| compound | functional | remark | result |
|---|---|---|---|
| a-Al2O3/largely disordered CaHf interface, with 4.5 O/nm² at the interface | r2SCAN | a learned potential made the glass; this method failed its lab check | effective work function 3.294 eV |
| a-In0.6Ti0.4O1.7 on GaN | r²SCAN with hybrid band edges | a learned potential made the glass; this method failed a lab check: barrier for electrons | electron barrier -0.114 eV |